Simulation summary

crystal; symmetry; case; method; remark; result
Ta2NbO8; P-1; -; DFT-HSE06; -; theoretical band gap 3.89 eV
monoclinic Cl3CrH4N; P21/c, monoclinic; -; r²SCAN+rVV10; -; formation energy per atom -0.96 eV per atom
Cs2AgBi; Cmcm; -; DFT-r2SCAN; -; "crystal density 5.44 g/cm^3; E_coh per atom 2.06 eV per atom"
Bi2SnTe5; C2; -; r²SCAN+rVV10; -; average volume per atom 34.1 Å³/atom
CuMoO3; R-3c; -; r²SCAN+U; -; "maximum local moment m_max 0.85 μB; magnetization 0.22 T; absolute value of the spin polarization at EF 100 %; energy of the lowest non-ferromagnetic order relative to the ferromagnetic state 12 meV per magnetic atom"
tetragonal Fe4Si2TiZn; P4/mmm, tetragonal; -; DFT-r2SCAN; -; bulk modulus B 153 GPa
triclinic CoO3V; P-1, triclinic; -; r²SCAN+U; -; formation energy per atom -2.00 eV per atom
monoclinic C3SbY2; C2/m, monoclinic; -; r²SCAN+rVV10; -; average volume per atom 18.1 Å³/atom
orthorhombic barium tantalum oxynitride (BaTaO2N); Pmc21, orthorhombic; light: lamp, lifetime: 1, gap: HSE06, bands: semilocal, shift: -0.6; a photovoltaic cell's simulation (drift-diffusion from r²SCAN+rVV10 and HSE06, with an input set by hand); with an input set by hand; "photovoltaic efficiency η under lamplight 14.5 %; Voc (lamp illumination) 0.63 V; short-circuit photocurrent normalised to incident optical power from the lamp 324 mA/W; FF (lamp illumination) 71 %"
orthorhombic Al6CaFe4Si2; Immm, orthorhombic; double counting: fixed, bands: pbesol, kelvin: 600; PBEsol+DMFT at 600 K with a fixed double counting; -; percentage of magnetic-ion-derived states at the poorer edge of the DMFT gap Eg, reported as 0 if Eg is zero or set by a wide band 0.00 %
trigonal Al2Be3C3; P3m1, trigonal; -; the RPA on formation and cohesion (on r²SCAN's orbitals); -; "RPA-calculated E_form -0.28 eV per atom; cohesive energy in the random-phase approximation 4.94 eV per atom"
tetragonal Al2O4V; P4122, tetragonal; -; r²SCAN+U; -; "maximum local moment m_max 2.13 μB; magnetization 0.00 T; energy of the lowest non-ferromagnetic order relative to the ferromagnetic state -237 meV per magnetic atom"
trigonal As2Hg2Sr; P-3m1, trigonal; -; r²SCAN+rVV10; -; magnetic moment per atom 0.00 μB per atom
cubic Co3Te4; Fd-3m, cubic; -; DFT-r2SCAN; -; bulk modulus B 63 GPa
tetragonal As4Be3Co4Mn2Ni4Si3Sr2; I4/mmm, tetragonal; -; DFT-r2SCAN; -; average volume per atom 14.1 Å³/atom
rhombohedral MgO3Tc; R3c, rhombohedral; -; DFT-HSE06; -; "maximum local moment m_max 1.68 μB; magnetization 0.00 T; energy of the lowest non-ferromagnetic order relative to the ferromagnetic state -99 meV per magnetic atom"
orthorhombic Ca4NiO5; Pmma, orthorhombic; -; r²SCAN+U; -; theoretical minimum direct band gap 3.26 eV
zinc blende vanadium nitride; -; reaction: release_N2; the RPA on a reaction (on r²SCAN's orbitals, with some energies from r²SCAN); from its rivals; ΔE_RPA for N2 evolution 2.54 eV per molecule
cubic Fe4HfNb; F-43m, cubic; -; DFT-r2SCAN; -; "G 95 GPa; Young's modulus 239 GPa"
orthorhombic MgNa2Pb; Cmcm, orthorhombic; -; DFT-r2SCAN; -; magnetic moment per atom 0.00 μB per atom
Ti7Mn8ZnH2; Cmmm; double counting: fixed, bands: r2scan, kelvin: 600; r²SCAN+DMFT at 600 K with a fixed double counting; -; percentage of magnetic-ion-derived states at the poorer edge of the DMFT gap Eg, reported as 0 if Eg is zero or set by a wide band 0.00 %
Ba3BiSnO4; P4/nmm; no spin; DFT-r2SCAN; -; formation energy per atom -2.22 eV per atom
monoclinic GeW2; P21/m, monoclinic; -; DFT-r2SCAN; -; average volume per atom 18.3 Å³/atom
AlPON2; C2/c; -; DFT-r2SCAN; -; formation energy per atom -1.59 eV per atom